Computed values

Compound; Symmetry; Case; Functional; ħω_p (Drude) [eV]
PaRhAl5; P4/mmm; -; r2SCAN, from the optical spectrum; 4.02
Cs2HgSbBr6; Fm-3m; wavelength: 633, thickness: 10; r2SCAN+rVV10, from the optical spectrum; 2.61